First-principles data

ordered PbS0.375Se0.125Te0.5 in R-3m, #166, neutral Se antisite on the Pb site (Se_Pb) (next to 3 S and 3 Te), 32-atom host supercell; HSE06; calculated max. energy gap near E_F 0.884 eV; calculated HOMO-LUMO gap 0.884 eV